Calculated properties

oxygen-vacancy–nitrogen complex near the interface of an amorphous HfO2 film on amorphous InGaZn4O7, 6.7 Å into the amorphous InGaZn4O7 from interface 1
functional: HISS
remark: one site in one model; a metastable level in HSE06; includes a wider rearrangement of the stack; the same calculation in HSE06 missed its lab check
E_t − E_v (+1/0), a-InGaZn4O7: 2.16 eV

defect complex V_O + 2 H near the heterointerface of an amorphous Al2O3 film on amorphous InGaZn4O7, 2.2 Å into the amorphous InGaZn4O7 from interface 1
functional: TASK
remark: one site in one model; the glass itself may hold the carrier; the same calculation in HSE06 missed its lab check
E_t − E_v (+2/0), a-InGaZn4O7: 1.59 eV